Simulation summary

BaB2Se4 [Cccm] by r2SCAN+rVV10 (remark: without LO-TO splitting) => highest Γ-point phonon frequency 715 cm^-1